{"compound": "Cr3Ge", "space_group": "Pm-3n", "system": "Ga substituting for Ge, 25% Ga", "method": "LDA", "average DOS within approximately ±0.4 eV of the Fermi level [states/eV per atom]": 0.715}